Calculated properties

At the r2SCAN+rVV10 level, a Pd(100) (Fm-3m)/SnSe2(0001) (P-3m1) junction shows a shortest film–substrate distance of 2.40 Å and an interface dipole of -0.173 eV.

At the r2SCAN+rVV10 level, a Pd2B(010) (Pnnm)/Ca4Bi2O(001) (I4/mmm) junction shows a shortest film–substrate distance of 2.71 Å and an interface dipole of 0.587 eV.

According to r2SCAN+rVV10, a Pa(110) (I4/mmm)/LaBO3(011) (Pnma) junction has a shortest film–substrate distance of 2.44 Å and an interface dipole of 2.83 eV.

According to r2SCAN+rVV10, a Pt(110) (Fm-3m)/MgAl2O4(110) (Fd-3m) junction has a shortest film–substrate distance of 2.01 Å and an interface dipole of 0.482 eV.